First-principles data

compound & space group & case & theory & refractive index n of the film at 300 nm & extinction coefficient k of the film at 300 nm \\
\hline
Sc4MgP4S & I4/mmm & gap: HSE06, wavelength: 300, period: 82, width: 25, height: 123 & r2SCAN, with independent particles & 2.49 & 1.94 \\